Q: What does HSE06+D3 give for triclinic C₁₄H₁₀N₄O₄ in P1̄ (remark: doubtful)?
A: The average electron effective mass is 4.80 m0.

Q: What does rMS-RPBEl give for PuIn2 in P6/mmm (remark: not the ground state)?
A: The cell volume per atom is 25 Å3/atom.

Q: What does BLYP give for tetragonal YO₂ (yttrium oxide) in P4₂/mnm?
A: The computed bandgap energy is 0.0 eV.

Q: What does PBE0 give for CdZnTe2 in Pna21?
A: The computed bandgap energy is 2.4 eV.